Simulation summary

Compound; System; Functional; Remark; ¹⁷O C_Q [MHz]
low-density a-InGaZnO₄ model with ρ = 4.75 g·cm⁻³; O atom (bonded to 2 In and 2 Zn at 1.99 to 2.32 Å), defect-free, quenched sample 8; HSE06 on r2SCAN geometries; "such values missed their lab check; a learned potential made the glass"; 3.52